Calculated properties

- Li2NbBiO6 (R-3): MACE-MPA-0 (machine-learned potential) second-order elastic constant C44 79.17 GPa, VRH Poisson's ratio 0.259, aggregate compressional wave velocity VP 6.039 km/s, S-wave velocity of the polycrystalline material 3.444 km/s, Debye temperature derived from elastic moduli 499.1 K